Relaxed structures from a DFT study of Ge on Ga's site at the As core of the 90° Shockley partial in GaAs (F-43m)

They can include metastable forms and reference structures, such as a clean host or a free molecule. Learned potentials proposed many of the starting structures, and made any amorphous part.

The defect in the dipole's cell (As288Ga287Ge, charge -3), relaxed in r2SCAN:
576
Lattice="19.6274 -19.6999 0.0151 21.968 19.6999 -0.0305 0 0 16.0337" pbc="T T T"
Ga 22.726 -16 0.039
As 15.672 -13.551 0.04
As 22.624 -13.543 0.023
Ga 17.989 -12.724 0.035
Ga 24.902 -12.685 0.006
As 10.98 -10.265 0.036
As 17.962 -10.259 0.022
Ga 13.31 -9.425 0.015
Ga 20.28 -9.44 0.012
As 20.315 -6.98 0.005
Ga 8.597 -6.12 0.031
Ga 15.696 -6.142 0.007
As 8.505 -3.662 0.035
As 15.823 -3.685 -0.002
As 36.194 -3.733 0.027
Ga 31.755 -2.965 0.007
Ga 3.821 -2.871 0.045
Ga 18.181 -2.867 -0.004
As 18.524 -0.422 -0.005
As 7.635 2.879 -0.004
Ga 30.609 3.59 0.016
Ga 37.734 3.678 0.039
Ga 16.645 3.76 -0.01
As 30.605 6.088 0.005
As 16.712 6.196 -0.01
As 23.587 6.159 -0.012
Ga 32.945 6.935 0.018
Ga 19.006 7.003 -0.012
Ga 25.924 6.964 -0.009
As 25.951 9.43 -0.001
As 19.022 9.451 -0.004
Ga 14.429 10.22 -0.004
Ga 21.324 10.265 -0.003
Ga 28.278 10.252 0.008
As 14.391 12.655 0.012
As 21.285 12.717 0.007
As 28.248 12.719 0.005
Ga 16.662 13.502 0.017
Ga 23.589 13.54 0.007
As 23.485 15.992 0.016
Ga 18.847 16.838 0.036
As 20.443 -16.829 0.055
As 3.5 -0.417 0.124
As 38.189 -0.417 0.059
Ga 35.809 0.311 0.128
Ga 1.174 0.416 0.092
Ga 7.919 0.397 0.074
As 35.428 2.792 0.053
As 32.241 -0.662 0.295
Ga 13.885 0.624 0.271
Ga 11.647 0.614 1.31
As 12.238 -3.57 1.862
Ga 28.455 -2.919 1.949
As 28.714 -0.47 1.885
Ga 24.321 0.417 1.921
As 10.974 2.935 1.9
Ga 8.709 7.021 1.943
As 19.169 -13.539 2.037
As 26.052 -13.502 1.994
Ga 14.464 -12.763 2.045
Ga 21.471 -12.72 2.025
As 14.462 -10.273 2.027
As 21.434 -10.264 2.014
As 28.312 -10.248 1.977
Ga 30.624 -9.485 1.983
Ga 9.819 -9.398 2.041
Ga 16.793 -9.44 2.027
Ga 23.734 -9.434 2.005
As 30.612 -7.059 1.974
As 16.832 -6.969 2.025
As 23.758 -6.984 1.996
As 9.828 -6.903 2.03
Ga 32.903 -6.255 2.05
Ga 19.168 -6.154 2.011
Ga 26.063 -6.171 1.98
Ga 12.175 -6.054 1.955
As 19.295 -3.693 2.011
As 26.149 -3.721 1.97
Ga 21.633 -2.858 1.987
Ga 14.678 -2.809 1.982
As 21.956 -0.41 1.978
Ga 17.494 0.415 2.024
Ga 39.306 0.418 2.05
As 31.713 2.724 2.05
As 4.248 2.871 2.028
As 17.717 2.874 1.995
As 24.64 2.866 1.97
Ga 34.163 3.526 2.05
Ga 27.028 3.644 1.969
Ga 20.022 3.705 1.993
Ga 6.499 3.756 1.976
Ga 13.216 3.826 1.965
As 34.103 6.047 2.023
As 27.095 6.124 1.986
As 13.273 6.244 1.99
As 20.128 6.163 1.995
Ga 29.447 6.93 2.018
Ga 15.577 6.996 1.994
Ga 22.443 6.985 1.995
As 15.58 9.43 1.999
As 22.475 9.444 2.003
As 29.464 9.423 2.01
Ga 17.869 10.255 2.002
Ga 24.793 10.266 2.004
As 17.831 12.703 2.01
As 24.765 12.727 2.014
Ga 20.121 13.53 2.011
Ga 27.084 13.563 2.016
As 20.01 15.978 2.02
Ga 22.292 16.819 2.016
As 21.998 19.274 2.032
As 16.984 -16.827 2.065
Ga 19.281 -15.995 2.056
As 32.844 -3.816 2.064
As 5.033 -3.675 2.055
Ge 35.091 -2.872 2.06
Ga 7.351 -2.795 2.085
As 15.206 -0.398 2.058
Ga 31.047 0.302 2.123
Ga 4.68 0.424 2.108
As 34.66 -0.481 2.155
As 7.058 -0.339 2.226
As 11.755 -0.36 3.638
As 29.477 -3.898 3.931
Ga 11.19 -2.75 3.923
Ga 27.666 0.361 3.907
Ga 9.863 3.805 3.931
As 9.851 6.236 3.938
Ga 22.73 -16 4.048
As 15.681 -13.551 4.046
As 22.62 -13.547 4.03
Ga 17.995 -12.725 4.039
Ga 24.909 -12.721 4.013
As 10.98 -10.272 4.039
As 17.967 -10.263 4.027
As 24.865 -10.274 4.005
Ga 27.161 -9.469 3.986
Ga 13.3 -9.397 4.021
Ga 20.283 -9.443 4.018
As 20.318 -6.985 4.01
As 27.157 -7.038 3.983
As 13.319 -6.904 3.995
Ga 29.466 -6.306 3.975
Ga 22.63 -6.154 3.998
Ga 15.673 -6.112 4.027
Ga 8.675 -6.008 4.042
As 22.745 -3.7 3.988
As 15.769 -3.644 4.032
As 8.703 -3.499 4.05
Ga 3.788 -2.878 4.047
Ga 25.061 -2.876 3.972
Ga 18.151 -2.849 4.012
As 25.341 -0.427 3.962
Ga 35.953 0.336 4.038
Ga 14.053 0.399 4.046
Ga 20.854 0.422 4.01
As 28.155 2.804 3.993
As 35.448 2.798 4.045
As 14.287 2.874 3.953
As 21.154 2.874 3.992
As 7.582 2.997 4.004
Ga 16.583 3.691 3.993
Ga 23.495 3.697 3.98
Ga 37.744 3.683 4.032
As 16.683 6.147 3.998
As 30.599 6.076 4.039
As 23.6 6.161 3.992
Ga 32.943 6.927 4.022
Ga 12.141 7.025 3.992
Ga 18.982 6.976 4
Ga 25.938 6.976 3.989
As 12.13 9.449 3.989
As 19.007 9.431 4.007
As 25.974 9.45 4.002
Ga 14.437 10.216 4.007
Ga 21.31 10.255 4.007
Ga 28.307 10.291 4.01
As 14.41 12.642 4.027
As 21.27 12.71 4.018
As 28.309 12.778 4.012
Ga 16.675 13.502 4.012
Ga 23.574 13.533 4.015
As 23.459 15.986 4.024
Ga 18.874 16.834 4.023
As 20.441 -16.829 4.061
As 36.219 -3.736 4.061
Ga 31.708 -3.011 4.099
As 3.46 -0.422 4.053
As 18.506 -0.404 4.069
As 38.29 -0.42 4.089
Ga 1.136 0.414 4.058
Ga 30.588 3.575 4.051
Ga 8.088 0.61 4.309
As 31.237 -0.616 4.419
Ga 10.322 0.605 5.341
As 28.946 -0.607 5.735
Ga 28.442 -2.992 5.922
As 10.949 2.93 5.912
As 19.163 -13.543 6.048
As 26.046 -13.505 6.031
Ga 14.502 -12.717 6.046
Ga 21.467 -12.725 6.036
As 21.429 -10.268 6.024
As 28.307 -10.259 5.989
As 14.481 -10.243 6.023
Ga 30.609 -9.471 6.007
Ga 9.82 -9.405 6.043
Ga 16.808 -9.43 6.029
Ga 23.73 -9.44 6.007
As 16.846 -6.968 6.017
As 23.751 -6.991 6.001
As 30.597 -7.05 6.001
As 9.827 -6.909 6.043
Ga 32.892 -6.261 6.04
Ga 19.177 -6.154 6.013
Ga 26.058 -6.189 5.988
Ga 12.172 -6.057 6.019
As 5.004 -3.704 6.04
As 19.303 -3.698 6.003
As 26.135 -3.745 5.972
As 12.225 -3.567 6.015
Ga 21.639 -2.865 5.996
Ga 7.309 -2.815 6.033
As 21.961 -0.417 6.002
Ga 24.281 0.428 5.976
As 4.239 2.874 6.041
As 17.696 2.869 6.003
As 24.624 2.875 5.99
Ga 13.238 3.724 5.968
Ga 20.016 3.692 5.994
Ga 26.996 3.681 5.975
Ga 34.25 3.655 6.049
Ga 6.501 3.755 6.033
As 27.083 6.149 5.999
As 34.156 6.133 6.028
As 13.261 6.172 5.981
As 20.124 6.154 6.001
Ga 8.71 7.006 5.959
Ga 15.558 6.977 6.001
Ga 22.441 6.975 5.997
Ga 29.435 6.952 6.024
As 15.572 9.418 6.012
As 22.47 9.434 6.008
As 29.46 9.437 6.019
Ga 17.86 10.258 6.009
Ga 24.788 10.252 6.007
As 17.822 12.71 6.024
As 24.753 12.712 6.015
Ga 20.114 13.538 6.025
Ga 27.069 13.542 6.01
As 20 15.986 6.039
Ga 22.288 16.825 6.034
As 16.969 -16.828 6.08
Ga 19.27 -16.002 6.067
As 32.846 -3.846 6.063
Ga 35.035 -2.851 6.066
Ga 14.634 -2.78 6.06
As 6.766 -0.403 6.111
As 34.828 -0.407 6.055
Ga 4.487 0.411 6.087
Ga 17.316 0.423 6.067
Ga 39.337 0.421 6.107
As 31.905 2.824 6.058
As 22.048 19.286 6.068
As 14.924 -0.328 6.199
Ga 32.464 0.409 6.221
As 10.207 -0.388 7.647
Ga 27.863 0.382 7.818
Ga 10.814 -2.777 7.925
As 25.459 -0.424 7.918
Ga 9.876 3.776 7.931
As 22.623 -13.544 8.04
Ga 24.901 -12.686 8.023
As 17.964 -10.256 8.039
As 24.866 -10.248 8.014
Ga 27.167 -9.451 7.993
Ga 13.31 -9.425 8.031
Ga 20.281 -9.438 8.029
As 20.315 -6.978 8.021
As 27.17 -7.017 7.994
As 13.35 -6.948 8.002
Ga 22.633 -6.153 8.009
Ga 29.469 -6.234 8.001
Ga 8.596 -6.121 8.048
Ga 15.696 -6.142 8.024
As 29.486 -3.813 7.964
As 15.823 -3.684 8.014
As 22.753 -3.695 7.999
Ga 18.181 -2.867 8.013
Ga 25.078 -2.864 7.976
As 18.524 -0.422 8.011
Ga 20.846 0.423 7.993
As 28.189 2.833 7.951
As 7.635 2.879 8.013
As 21.142 2.874 8.003
As 14.364 3.006 8.004
Ga 30.608 3.592 8.035
Ga 23.482 3.7 7.994
Ga 16.645 3.761 8.007
As 30.606 6.089 8.022
As 9.844 6.209 7.959
As 16.712 6.197 8.007
As 23.586 6.159 8.006
Ga 32.947 6.934 8.034
Ga 12.141 6.993 7.982
Ga 19.004 7.008 8.005
Ga 25.923 6.965 8.008
As 12.133 9.421 7.984
As 25.95 9.431 8.017
As 19.018 9.457 8.014
Ga 14.428 10.23 8.015
Ga 21.321 10.269 8.014
Ga 28.278 10.252 8.025
As 14.394 12.662 8.039
As 21.28 12.72 8.026
As 28.248 12.72 8.022
Ga 16.661 13.535 8.024
Ga 23.585 13.541 8.024
As 23.479 15.992 8.032
Ga 18.828 16.827 8.042
As 20.441 -16.83 8.073
Ga 22.724 -16.001 8.057
As 15.675 -13.545 8.058
Ga 17.991 -12.721 8.053
As 10.981 -10.266 8.052
As 8.505 -3.663 8.052
As 36.193 -3.726 8.051
Ga 31.752 -2.99 8.063
Ga 3.816 -2.872 8.061
As 3.5 -0.418 8.142
As 38.182 -0.423 8.08
Ga 1.174 0.415 8.114
Ga 7.919 0.397 8.091
As 35.434 2.805 8.063
Ga 37.736 3.686 8.056
Ga 35.801 0.324 8.176
As 32.221 -0.67 8.323
Ga 13.885 0.625 8.287
Ga 11.647 0.614 9.327
As 12.238 -3.57 9.879
As 28.717 -0.473 9.899
Ga 24.317 0.417 9.939
As 10.974 2.936 9.917
As 26.049 -13.506 10.011
Ga 21.47 -12.721 10.042
As 14.463 -10.27 10.044
As 21.433 -10.264 10.031
As 28.306 -10.255 9.993
Ga 30.616 -9.491 9.999
Ga 16.794 -9.439 10.044
Ga 23.733 -9.435 10.022
As 30.605 -7.072 9.991
As 16.833 -6.968 10.042
As 23.756 -6.985 10.013
As 9.828 -6.903 10.047
Ga 19.169 -6.154 10.028
Ga 26.061 -6.173 9.997
Ga 12.175 -6.054 9.972
As 19.296 -3.693 10.027
As 26.146 -3.723 9.986
Ga 21.635 -2.858 10.003
Ga 28.453 -2.924 9.965
Ga 14.679 -2.809 9.999
As 21.954 -0.41 9.996
Ga 17.493 0.416 10.041
As 4.246 2.869 10.046
As 17.717 2.875 10.012
As 24.64 2.866 9.987
Ga 27.027 3.646 9.986
Ga 20.021 3.708 10.01
Ga 6.496 3.754 9.993
Ga 13.216 3.827 9.982
As 34.103 6.049 10.039
As 27.095 6.126 10.003
As 13.274 6.245 10.007
As 20.126 6.167 10.012
Ga 29.447 6.932 10.034
Ga 8.706 7.017 9.96
Ga 15.576 7 10.011
Ga 22.441 6.988 10.012
As 15.579 9.433 10.016
As 22.472 9.447 10.02
As 29.465 9.424 10.027
Ga 17.864 10.271 10.019
Ga 24.79 10.268 10.021
As 17.819 12.717 10.028
As 24.761 12.729 10.031
Ga 20.109 13.538 10.028
Ga 27.081 13.564 10.033
As 19.999 15.983 10.038
Ga 22.28 16.816 10.034
As 21.993 19.273 10.05
As 16.98 -16.829 10.083
Ga 19.276 -15.997 10.073
As 19.168 -13.54 10.054
Ga 14.464 -12.76 10.061
Ga 9.82 -9.4 10.057
Ga 32.882 -6.234 10.068
As 32.857 -3.819 10.081
As 5.028 -3.675 10.072
Ga 7.348 -2.796 10.102
Ga 35.084 -2.828 10.072
As 15.206 -0.398 10.075
Ga 31.047 0.316 10.15
Ga 4.679 0.422 10.126
Ga 39.298 0.411 10.07
As 31.717 2.731 10.067
Ga 34.171 3.527 10.065
As 34.617 -0.45 10.153
As 7.057 -0.34 10.243
As 11.756 -0.36 11.655
Ga 11.19 -2.75 11.939
Ga 27.662 0.363 11.913
Ga 9.863 3.805 11.948
As 22.618 -13.548 12.047
Ga 24.907 -12.723 12.03
As 17.968 -10.26 12.044
As 24.862 -10.277 12.022
Ga 27.158 -9.472 12.002
Ga 13.301 -9.397 12.038
Ga 20.284 -9.442 12.034
As 20.318 -6.984 12.027
As 27.152 -7.042 12
As 13.319 -6.903 12.012
Ga 29.46 -6.31 11.987
Ga 22.63 -6.154 12.015
Ga 15.673 -6.112 12.044
As 29.459 -3.904 11.955
As 22.745 -3.7 12.006
As 15.77 -3.644 12.049
Ga 25.062 -2.877 11.989
Ga 18.152 -2.849 12.029
As 25.339 -0.428 11.978
Ga 20.852 0.422 12.027
Ga 35.92 0.355 12.017
As 28.155 2.805 12.008
As 14.288 2.875 11.97
As 21.154 2.875 12.008
As 7.582 2.997 12.021
Ga 16.583 3.692 12.01
Ga 23.495 3.697 11.996
Ga 37.745 3.691 12.048
As 16.683 6.148 12.014
As 9.851 6.235 11.955
As 23.6 6.162 12.008
Ga 32.945 6.926 12.039
Ga 12.141 7.026 12.008
Ga 18.98 6.981 12.016
Ga 25.937 6.977 12.006
As 12.131 9.448 12.005
As 19.003 9.438 12.023
As 25.973 9.451 12.018
Ga 14.436 10.224 12.021
Ga 21.307 10.26 12.025
Ga 28.307 10.292 12.026
As 14.413 12.648 12.034
As 21.265 12.714 12.034
As 28.309 12.779 12.028
Ga 16.673 13.537 12.038
Ga 23.569 13.534 12.033
As 23.452 15.987 12.042
As 20.439 -16.83 12.078
Ga 22.728 -16.001 12.065
As 15.684 -13.545 12.062
Ga 17.996 -12.721 12.055
As 10.981 -10.272 12.057
Ga 8.675 -6.009 12.058
As 36.214 -3.726 12.07
As 8.703 -3.5 12.065
Ga 31.697 -3.039 12.079
Ga 3.782 -2.879 12.065
As 3.458 -0.423 12.07
As 18.506 -0.404 12.086
As 38.261 -0.426 12.099
Ga 1.133 0.413 12.073
Ga 14.053 0.399 12.063
As 35.45 2.817 12.068
Ga 30.588 3.579 12.065
As 30.599 6.079 12.055
Ga 18.851 16.823 12.051
Ga 8.087 0.61 12.326
As 31.239 -0.636 12.428
Ga 10.322 0.605 13.358
As 28.944 -0.608 13.738
Ga 28.437 -2.99 13.941
As 10.949 2.93 13.929
As 26.046 -13.505 14.047
As 21.428 -10.268 14.041
As 28.307 -10.26 14.006
As 14.481 -10.243 14.041
Ga 30.609 -9.472 14.021
Ga 16.808 -9.43 14.046
Ga 23.729 -9.44 14.024
As 30.596 -7.051 14.014
As 16.846 -6.968 14.034
As 23.75 -6.991 14.019
Ga 32.891 -6.263 14.042
Ga 19.177 -6.154 14.03
Ga 26.058 -6.19 14.005
Ga 12.172 -6.057 14.036
As 19.303 -3.698 14.021
As 26.131 -3.746 13.993
As 12.225 -3.567 14.031
Ga 21.639 -2.865 14.013
Ga 35.032 -2.851 14.042
Ga 7.309 -2.815 14.049
As 21.962 -0.417 14.019
Ga 24.282 0.428 13.992
As 17.696 2.869 14.019
As 24.624 2.875 14.006
Ga 13.238 3.724 13.985
Ga 20.016 3.692 14.01
Ga 26.996 3.68 13.99
Ga 6.501 3.755 14.049
As 27.083 6.149 14.015
As 34.155 6.133 14.049
As 13.261 6.172 13.998
As 20.124 6.154 14.016
Ga 8.71 7.006 13.975
Ga 15.558 6.976 14.017
Ga 22.441 6.975 14.013
Ga 29.435 6.953 14.04
As 15.572 9.418 14.026
As 22.47 9.434 14.023
As 29.46 9.438 14.035
Ga 17.86 10.259 14.03
Ga 24.789 10.252 14.024
As 17.822 12.71 14.04
As 24.753 12.712 14.03
Ga 20.113 13.538 14.045
Ga 27.069 13.542 14.027
As 16.968 -16.828 14.096
Ga 19.269 -16.002 14.084
As 19.163 -13.543 14.064
Ga 14.502 -12.717 14.062
Ga 21.467 -12.725 14.053
Ga 9.82 -9.405 14.06
As 9.827 -6.909 14.06
As 32.843 -3.848 14.061
As 5.004 -3.704 14.055
Ga 14.634 -2.78 14.077
As 6.766 -0.403 14.128
As 34.821 -0.407 14.051
Ga 4.487 0.411 14.103
Ga 17.316 0.423 14.084
Ga 39.328 0.42 14.1
As 31.903 2.824 14.07
As 4.239 2.874 14.057
Ga 34.248 3.656 14.066
As 20 15.987 14.061
Ga 22.287 16.825 14.057
As 22.042 19.286 14.083
As 14.923 -0.328 14.216
Ga 32.455 0.409 14.22
As 10.207 -0.388 15.663
Ga 27.871 0.381 15.828
Ga 10.815 -2.777 15.941
As 25.463 -0.423 15.933
Ga 9.876 3.776 15.948
As 24.867 -10.246 16.031
Ga 27.169 -9.449 16.009
As 27.173 -7.014 16.012
As 13.349 -6.948 16.019
Ga 22.632 -6.153 16.026
Ga 29.472 -6.233 16.013
As 29.493 -3.811 15.985
As 22.752 -3.695 16.018
Ga 25.075 -2.863 15.995
Ga 20.847 0.423 16.009
As 28.19 2.832 15.966
As 21.142 2.874 16.018
As 14.364 3.005 16.021
Ga 23.482 3.7 16.01
As 9.844 6.21 15.975
Ga 12.141 6.992 15.999
As 12.132 9.421 15.999
